According to HSE06 hybrid DFT, tetragonal TaCoRh<sub>6</sub> (No. 123) has a D(E) averaged from about 0.2 eV below to about 0.2 eV above E<sub>F</sub> of 0.435 states/eV per atom, a spin polarisation near the Fermi level of -4.69 % and a maximum site-projected spin moment of 2.490 μB.
According to optB88-vdW, orthorhombic Hg<sub>2</sub>Zn<sub>2</sub>STe<sub>3</sub> (No. 47) has a D(E) averaged from about 0.2 eV below to about 0.2 eV above E<sub>F</sub> of 0.367 states/eV per atom.
According to r2SCAN+D3(BJ), orthorhombic CuSbS (No. 31) has a D(E) averaged from about 0.2 eV below to about 0.2 eV above E<sub>F</sub> of 0.341 states/eV per atom.
At the GGA-PBEsol level, BaMoS3 (Pm-3m) shows a D(E) averaged from about 0.2 eV below to about 0.2 eV above E<sub>F</sub> of 0.525 states/eV per atom and a C<sub>44</sub> of 38.77 GPa.
At the BLYP level, orthorhombic W<sub>2</sub>MoGe<sub>2</sub>Si<sub>4</sub> (No. 42) shows a D(E) averaged from about 0.2 eV below to about 0.2 eV above E<sub>F</sub> of 0.120 states/eV per atom.
According to PBEsol+SOC, YNi2In (P63/mmc) has a D(E) averaged from about 0.2 eV below to about 0.2 eV above E<sub>F</sub> of 0.668 states/eV per atom.
At the HSE06 hybrid DFT level, Nb4GaC2 (R-3m) (+2% uniaxial strain along [11-20]) shows a D(E) averaged from about 0.2 eV below to about 0.2 eV above E<sub>F</sub> of 0.337 states/eV per atom.
According to r2SCAN+rVV10, trigonal Ge<sub>2</sub>Ga<sub>2</sub>S<sub>5</sub> (No. 164) (-3.6% biaxial strain in the (0001) plane, other dimensions held) has a D(E) averaged from about 0.2 eV below to about 0.2 eV above E<sub>F</sub> of 0.140 states/eV per atom, a ΔE vs. the undeformed cell of 28.78 meV/atom and a mean biaxial stress (tension positive) of -7.333 GPa.
According to r2SCAN meta-GGA, hexagonal TaWN<sub>2</sub> (No. 187) (-3.6% biaxial strain in the (0001) plane) has a D(E) averaged from about 0.2 eV below to about 0.2 eV above E<sub>F</sub> of 0.360 states/eV per atom, a mean magnitude of the group velocity on the Fermi surface of 6.230 10⁵ m/s, a ΔE vs. the undeformed cell of 70.69 meV/atom and a mean biaxial stress (tension positive) of -31.97 GPa.
At the rSCAN level, VO2 (Fm-3m) (on the lattice of WO2) shows a D(E) averaged from about 0.2 eV below to about 0.2 eV above E<sub>F</sub> of 0.797 states/eV per atom, a mean magnitude of the group velocity on the Fermi surface of 1.352 10⁵ m/s, a spin polarisation near the Fermi level of 99.85 % and a maximum site-projected spin moment of 1.230 μB.
According to GGA-PBEsol, Co4PdCu (Cm) has a D(E) averaged from about 0.2 eV below to about 0.2 eV above E<sub>F</sub> of 1.006 states/eV per atom, a spin polarisation near the Fermi level of -70.03 % and a maximum site-projected spin moment of 1.754 μB.
At the HSE06 hybrid DFT level, tetragonal ScIrFeB<sub>2</sub> (No. 119) shows a D(E) averaged from about 0.2 eV below to about 0.2 eV above E<sub>F</sub> of 0.264 states/eV per atom, a spin polarisation near the Fermi level of 16.57 %, a G<sub>VRH</sub> of 133.3 GPa, a Young's modulus E in the Hill approximation of 333.4 GPa, a C<sub>11</sub> of 365.3 GPa and a C<sub>12</sub> of 200.5 GPa.